Q: What does r2SCAN give for TlNbTe2 (P-3m1)?
A: The heat of formation is -0.4 eV per atom.

Task: estimate the r2SCAN+U result for Sr5LaFeO8 (I4mm).
Answer: heat of formation -3.0 eV per atom

Task: estimate the PBEsol result for CsZr2Se6 (Immm).
Answer: heat of formation -1.2 eV per atom

Task: estimate the PBE+U result for MnVO3 (Cc).
Answer: heat of formation -2.3 eV per atom

Task: estimate the r2SCAN result for Ti7Ni2Sb8 (Cm).
Answer: heat of formation -0.5 eV per atom

Task: estimate the r2SCAN+rVV10 result for YHSe (P-6m2).
Answer: heat of formation -1.7 eV per atom

Q: What does r2SCAN+U give for Mn2OBr2 (I4/mmm)?
A: The heat of formation is -1.4 eV per atom.

Task: estimate the r2SCAN+rVV10 result for CsHg2Br5 (Pmmn).
Answer: heat of formation -0.9 eV per atom